ordered Hf0.5Zr0.5Sn2S4Se2 (space group P1) was studied in DFT (PBE), where its calculated widest gap near the Fermi level equals 0.602 eV and its calculated gap between filled and empty levels equals 0.602 eV.

Within DFT (PBEsol), a freestanding sheet of Mo3SeS5 is found to have a lattice constant a of 5.473 Å and a height between the outermost atoms of 3.277 Å.

Within r2SCAN meta-GGA, the (110) surface plane of tetrataenite (FeNi) (10.5-Å-thick slab) (remark: doubtful: it includes the strain energy of another functional's geometry) is found to have a surface energy of 2.58 J/m2.

A neutral Cu antisite on the Te site (Cu_Te) in copper aluminum ditelluride (space group P-3m1) (36 atoms per supercell) was studied in PBE+D3(BJ), where its density of states within about 0.4 eV of the Fermi level equals 0.234 states/eV per atom.